Simulation summary

In experiments on MgSiO3 (perovskite (GdFeO3 type), Pnma), the shear modulus is 184.2 GPa (Hill average). In experiments on MgSiO3 (phase not stated), the Young's modulus is 90 GPa (ceramic). Calculations on high-temperature clinoenstatite (MgSiO3) with r²SCAN yield a shear modulus G of 68 GPa and a tensile modulus of 172 GPa. Calculations on VTi3 (Fm-3m, #225) with r²SCAN yield a maximum local magnetic moment of 2.25 Bohr magnetons, a net magnetization of 0.04 T and a Fermi-level spin polarization magnitude of 40 %.